Computed values

[r2SCAN+rVV10] Ba2YMgTe5 (Cmc2_1): ⟨q_Bader⟩(Ba) = 1.41 e, ⟨q_Bader⟩(Y) = 1.85 e, ⟨q_Bader⟩(Mg) = 1.59 e, ⟨q_Bader⟩(Te) = -1.25 e
[r2SCAN] Li4P2O7 (tetralithium pyrophosphate) (C2/c): ⟨q_Bader⟩(Li) = 0.91 e, ⟨q_Bader⟩(P) = 3.88 e, ⟨q_Bader⟩(O) = -1.63 e
[r2SCAN] La2Pd3PtSn4 (P-4m2): ⟨q_Bader⟩(La) = 1.62 e, ⟨q_Bader⟩(Pd) = -0.94 e, ⟨q_Bader⟩(Pt) = -1.22 e, ⟨q_Bader⟩(Sn) = 0.20 e
[r2SCAN+rVV10] ScSnTe3 (P2_1/m): ⟨q_Bader⟩(Sc) = 1.67 e, ⟨q_Bader⟩(Sn) = 0.77 e, ⟨q_Bader⟩(Te) = -0.81 e
[r2SCAN] Y2TiIr3Si4 (P-4m2): ⟨q_Bader⟩(Y) = 1.79 e, ⟨q_Bader⟩(Ti) = 1.32 e, ⟨q_Bader⟩(Ir) = -2.30 e, ⟨q_Bader⟩(Si) = 0.50 e
[r2SCAN] Ni6ZnGa5 (Cmmm): ⟨q_Bader⟩(Ni) = -0.33 e, ⟨q_Bader⟩(Zn) = 0.29 e, ⟨q_Bader⟩(Ga) = 0.34 e
[r2SCAN+U] TlPuO3(SeO3) (P1): ⟨q_Bader⟩(Tl) = 0.89 e, ⟨q_Bader⟩(Pu) = 2.77 e, ⟨q_Bader⟩(Se) = 2.06 e, ⟨q_Bader⟩(O) = -0.95 e
[r2SCAN] Sr3La3Ge4 (Amm2): ⟨q_Bader⟩(Sr) = 1.17 e, ⟨q_Bader⟩(La) = 1.11 e, ⟨q_Bader⟩(Ge) = -1.64 e